DFT results

In₂AsBi (I-42d, No. 122) by r²SCAN => E_form -0.22 eV per atom
SnGe₄C (I-4m2, No. 119), +0.75% biaxial strain in the (001) plane by v2-sregTM (remark: doubtful: the average over energy may be far from the value at the Fermi level itself, and can even change the other way) => mean density of states in a window of roughly ±0.2 eV centred on EF 0.186 states/eV per atom